{"formula": "Ti3P-type Ta3Si", "case": "(210)-oriented surface", "xc": "r2SCAN+rVV10", "vacuum work function [eV]": 3.9}
{"formula": "tetragonal Ba4Zr3O10", "sg": "I4/mmm", "case": "neutral oxygen vacancy, O-rich", "xc": "DFT (r2SCAN)", "formation energy [eV]": 6.7}
{"formula": "monoclinic ZnHf6N3", "sg": "P21/m", "xc": "r2SCAN+rVV10", "shear modulus G [GPa]": 96, "Young's modulus [GPa]": 243}
{"formula": "cubic CsPaO3", "sg": "Pm-3m", "xc": "DFT (r2SCAN)", "density ρ [g/cm³]": 7.87, "formation energy ΔE_cp relative to the most competing phases [meV atom⁻¹]": 5, "E_coh [eV per atom]": 6.41}